Simulation summary

Formula; Space group; System; Functional; Remark; Result
m-zirconium(IV) oxide; -; Nb–C complex (Nb(Zr)–C(O)), charge +3, on the O site with 3 Zr at 2.05 to 2.16 Å, atom: O with 1 C at 1.49 Å, 1 Nb at 2.13 Å and 2 Zr at 2.36 to 2.51 Å, 1.5 Å from the defect; r2SCAN ΔSCF; such values missed their lab check; "O 1s core-level shift relative to the same site in the perfect crystal 2.21 eV; O 1s XPS chemical shift vs. the mean of all oxygen sites in the defect-free crystal 1.99 eV; initial-state component of the oxygen 1s XPS chemical shift, referenced to the same crystallographic site in the defect-free host 2.25 eV; final-state contribution to the O 1s core-level shift relative to the same site in the perfect crystal -0.04 eV"
single-layer MoS2 with an amorphous HfO2 overlayer; -; "O atom (bonded to 3 Hf at 1.97 to 2.07 Å; 2.5 Å from the defect's centre; 6.5 Å into the amorphous HfO2 from the other interface) at an O vacancy (charge 0; 5.1 Å into the amorphous HfO2 from the interface) in a stack"; r2SCAN ΔSCF on HSE06+D3(BJ) geometries; "atoms' shifts narrowly missed their lab check; one small model of the interface"; O 1s core-level shift relative to the same atom in the defect-free structure 0.05 eV
AlN(0001), with three F for every four top Al atoms; -; "O atom (bonded to H and C, and to Al of the surface; donating an H bond to F) of intact adsorbed acetylacetone (enol), coverage 1.00 per nm²"; HSE06 ΔSCF on r2SCAN+rVV10 geometries; "not checked against measurements; the slab has an unscreened polarization field; a bond of the surface opens"; ΔE_B O 1s vs. gas-phase Hacac O bonded to H and C 1.87 eV
ordered Hf0.5Zr0.5O2; Pc, #7; Ti–La complex (Ti(Hf)–La(Zr)), polar orthorhombic phase, Hf and Zr in alternate (001) planes, charge -1, atom: O with 2 Hf at 2.10 to 2.23 Å, 1 Zr at 2.17 Å and 1 La at 2.44 Å, 2.4 Å from the defect; r2SCAN ΔSCF; such values missed their lab check; "O 1s core-level shift relative to the same site in the perfect crystal -0.46 eV; O 1s XPS chemical shift vs. the mean of all oxygen sites in the defect-free crystal -0.24 eV; initial-state component of the oxygen 1s XPS chemical shift, referenced to the same crystallographic site in the defect-free host -0.44 eV; final-state contribution to the O 1s core-level shift relative to the same site in the perfect crystal -0.02 eV"